At the DFT-PBEsol level, Co2Ni3Pd3 [P2/m, #10] (under uniaxial strain of +1% in the [010] direction) shows a cell volume per atom of 12.1 Å³ per atom.
According to DFT-PBEsol, Ta3N5 [Cmcm, #63] (sheared by +4.5% between the [001] and [010] axes) has an average electron effective mass of 0.41 m_e.